{"compound": "AlCu", "space_group": "C2/m, #12", "system": "Al randomly substituted for Cu, defect-to-lattice-site ratio 3.0:100, corresponding to 6% of the copper positions", "method": "DFT-PBEsol", "density of states at the Fermi level [states/(eV atom)]": 0.24}